Simulation summary

When ScInGaAlN4 (space group Pm) is calculated with PET-MAD-S 1.6 (machine-learned potential), the energy relative to the composition-weighted average of ScIn2AlN4 and ScGa2AlN4 in their Pm forms is 43.04 meV/atom.
When the (11-20) surface of YNiAl4Ge2 (space group R-3m) (4.1 Å film) is calculated with r2SCAN meta-GGA, the calculated bandgap is 0.00 eV.
When the KAgF3(001) surface (space group Pnma) (thickness t = 12.0 Å) is calculated with r2SCAN+SOC (remark: doubtful: it includes the strain energy of another functional's geometry), the E_surf is 0.30 J m-2.
We ran HSE06 hybrid DFT on the (100) surface of Ru2CoAl3 (space group P4/nmm) (8.3 Å film) and found that its density of states within about 0.2 eV of the Fermi energy is 0.352 states/eV per atom.
We ran HSEsol on In4La2PtLi (space group Pm) and found that its density of states within about 0.4 eV of the Fermi energy is 0.473 states/eV per atom.
When the (010) surface of SrYAuSe3 (space group P21/m) (8.2 Å film) is calculated with PET-OMat-S (machine-learned potential), the E_surf is 0.41 J m-2.
We ran r2SCAN meta-GGA on a neutral In-on-Al antisite (site 2 of 3) in In3GaAl3P7 (space group Cm) (42-atom cell) and found that its average outward displacement of the defect's nearest neighbors is 0.141 Å and its greatest distance moved by any host atom is 0.148 Å.
When BiAsSe3 (space group R3m) is calculated with r2SCAN meta-GGA, the harmonic mean of the directional hole effective masses is 0.680 m_0.
When stannite Cu2CdGeS4 is calculated with r2SCAN meta-GGA, the harmonic mean of the directional hole effective masses is 0.361 m_0 and the median energy of optical excitations is 4.834 eV.
When KCrS2 (space group P-3m1) is calculated with WC+U, the largest atomic spin magnetic moment is 2.960 μB. When KCrS2 (R-3m) is measured, the ordered moment is 3.04 μB (for Cr, powder neutron diffraction).
We ran DFT (PBEsol) on the NaLiBe2As2(11-20) surface (space group P-3m1) (thickness t = 5.7 Å) and found that its ionization potential (IP) is 4.60 eV.
When La9AlSn2 (space group P4/mmm) is calculated with r2SCAN+D3(BJ)-ATM, the density of states within about 0.4 eV of the Fermi energy is 1.137 states/eV per atom.
When the Cs2RbScF6(110) surface (space group Fm-3m) (thickness t = 13.2 Å) is calculated with HSE06 hybrid DFT, the ionization potential (IP) is 8.49 eV.
When a neutral Ge vacancy in BaRu2Ge2 (space group Fddd) (30-atom cell, from the pure elements) is calculated with DFT (PBEsol), the ΔE_f is 4.36 eV.
When C substituting for P (site 3 of 8) in InGa7P8 (space group R3m) (1 in 24) is calculated with DFT (PBEsol), the calculated largest E_g near the Fermi energy is 1.068 eV and the calculated ε(lowest unoccupied) − ε(highest occupied) is 0.000 eV.
We ran HSE06 hybrid DFT on the Ga2SSe2(010) surface (space group Cm) (thickness t = 7.5 Å) and found that its ionization potential (IP) is 6.69 eV.